First-principles data

orthorhombic LaV₂B₆ [Immm] / DFT-PBE / net moment: 0.00 μB/atom